We ran HISS+SOC on Ba2Sr2AgAuO4F2 [C2/m] (4 + 4 superlattice) and found that its hole eff. mass (directional harmonic avg.) is 7.603 m0. When monoclinic AlRbAs [C2/m] is calculated with DFT (r2SCAN), the hole eff. mass (directional harmonic avg.) is 0.437 m0. We ran LAK on SnSiO4 [I-4m2] and found that its hole eff. mass (directional harmonic avg.) is 2.682 m0. When cubic aluminium vanadate [Fd-3m] is calculated with DFT (r2SCAN), the hole eff. mass (directional harmonic avg.) is 1.416 m0.